Simulation summary

| compound | system | functional | remark | adsorption energy relative to that on the clean surface (positive = destabilized) [eV] |
|---|---|---|---|---|
| Ru(Me-amd) adsorbed on Ru(10-15) precovered with 13.3 O per nm² | 1.35 nm² cell, Me-amd: N,N'-dimethylacetamidinate | RPBE//rev-vdW-DF2 | the same calculation in rev-vdW-DF2 missed its lab check on clean surfaces; the layer rearranges into a higher form than its reference, and a lower one may exist; the search may have missed a lower arrangement of the layer; it binds differently on the clean surface | 1.96 |